Simulation summary

Task: estimate the DD-r2SCAN result for the Sr<sub>Hf</sub>-Sr<sub>Hf</sub> associate in HfO<sub>2</sub> (hafnium oxide) (space group Pca2<sub>1</sub>, orthorhombic) (in its lowest form at each charge) (remark: the supercell may bias an open shell's anisotropy; not checked against measurements).
Answer: dΔE_f/dε for (001) in-plane biaxial strain (positive in tension), q = -1, ε<sub>F</sub> = 0 at the VBM -473 meV/% and strain sensitivity of the charged-state formation energy at the VBM, q = -1, uniaxial tensile stress along [100], signed per unit tensile strain -102 meV/%